Formula & System & Functional & Ag-L bond length in the reactant (L = leaving ligand, bound through P) [angstrom] & sum of Wiberg-Mayer bond orders to the leaving ligand & Relaxed force constant of the breaking bond [N/m] & net Bader charge on the leaving group in the reactant [e] & Unrelaxed electronic dissociation energy [kJ mol⁻¹] \\
\hline
the gas-phase reaction Ag(hfac)(PF3) → Ag(hfac) + PF3 & hfac: hexafluoroacetylacetonato & PBE0-D3(BJ) & 2.264 & 0.57 & 138 & 0.17 & 120 \\